## 6-fold site of α-AlF3(01-12), reaction Al* + 3 F* + 2 Sn(acac)2(g) → Al vacancy + AlF(acac)2(g) + 2 SnF(acac)(g) at a top Al atom (originally bonded to 6 F), cell area 1.92 nm²
r2SCAN+rVV10 results
remark: this method missed its lab check on which materials etch
net reaction energy per atom removed: 4.19 eV

## HfF4(100), reaction Hf* + 4 F* + 4 H2O(g) → Hf vacancy + Hf(OH)4(g) + 4 HF(g) at a top Hf atom (originally bonded to 6 F), cell area 1.52 nm²
rev-vdW-DF2//r2SCAN+rVV10 results
remark: r2SCAN+rVV10 missed its lab check on which materials etch
net reaction energy per atom removed: 4.88 eV

## fluorinated m-ZrO2(-111) with 18.0 F/nm², reaction Zr* + 4 F* + 2 CH3OH(g) → Zr vacancy + ZrF2(OCH3)2(g) + 2 HF(g) at a top Zr atom (originally bonded to 6 F; already out on the surface, 6.4 Å from its lattice site), reconstructed surface, 1.33 nm² cell
r2SCAN+rVV10 results
remark: this method missed its lab check on which materials etch; the surface has many rebuilt forms, and lower ones may exist; the surface is metastable, as it has a lower form
net reaction energy per atom removed: 3.36 eV

## MnCl2(10-14), reaction Mn* + 2 Cl* + 2 HBr(g) → Mn vacancy + MnBr2(g) + 2 HCl(g) at a top Mn atom (originally bonded to 5 Cl), cell area 1.58 nm²
r2SCAN+rVV10 results
remark: this method missed its lab check on which materials etch
net reaction energy per atom removed: 2.60 eV

## LaF3(0001), reaction La* + 3 F* + PEt3(g) → La vacancy + LaF3(PEt3)(g) at a top La atom (originally bonded to 9 F), cell area 1.33 nm²
r2SCAN+rVV10 results
remark: not checked against measurements
net reaction energy per atom removed: 5.33 eV

## ZrF4(-111) in the β phase, reaction Zr* + 4 F* + 2 NH3(g) → Zr vacancy + ZrF4(NH3)2(g) at a top Zr atom (originally bonded to 6 F), cell area 1.80 nm²
ωB97M-V//r2SCAN+rVV10 results
remark: not checked against measurements
net reaction energy per atom removed: 0.84 eV